Computed values

crystal  symmetry  functional  formation enthalpy [eV atom⁻¹]
LaY2O4  R-3m  r2SCAN  -3.54